Within PBEsol, the (11-20) surface of Mg2SSe in R-3m (9.4 Å film) is found to have an ionization potential of 4.86 eV.
Within rev-vdW-DF2, substitutional Si on the As site in BAs in P63/mmc (1 of 24 replaced) is found to have a lattice constant a of 3.390 Å, a lattice constant c of 7.212 Å, a mean distance from the doped site to its 3 nearest neighbours of 1.943 Å and a change in volume per atom of -1.216 %.
Sb4S3Te3 in Cm was studied in rSCAN (remark: doubtful: it includes the strain energy of another functional's geometry), where its energy of formation equals 0.09 eV per atom.
Within optB88-vdW, a Ga2AlNAs2(010) slab in Imm2 (7.7 Å thin film) is found to have an electron affinity of 4.34 eV.
a NiGa2Se4(101) slab in I-42m (14.8 Å thin film) was studied in PBE, where its net moment equals 0.28 μB per atom.
Within PET-OMat-S (machine-learned potential), a neutral Ge vacancy in cubic CoGe (32-atom simulation cell, Co-rich chemical potentials) is found to have a defect formation energy of 0.99 eV.
a TaMo3N4(10-10) slab in P-3m1 (12.3 Å thin film) was studied in PBEsol, where its mean distance to the nearest neighbour equals 2.127 Å, its distance between the film's outermost nuclei equals 11.27 Å and its shortest distance between two atoms equals 2.076 Å.
Within HSE06@PBE, an AlBN2(11-20) slab in R3m (8.5 Å thin film) is found to have a calculated band gap of 3.77 eV.
Within PBE+D4, a CdZnTe2(110) slab in I-42d (8.9 Å thin film) is found to have an ionization potential of 4.89 eV.
Hf5TiN6 in P4/mmm was studied in r2SCAN, where its density of states within about 0.4 eV of the Fermi level equals 0.322 states/eV per atom.
Within MACE-MPA-0 (machine-learned potential), PdPt3S4 in Fmmm is found to have a bulk modulus of 112 GPa.
Within vdW-DF2, substitutional Ge on the Ga site (site 2 of 2) in In3GaTeSe3 in P3m1 (doped with 16.7% germanium) is found to have a calculated gap between filled and empty levels of 0.000 eV.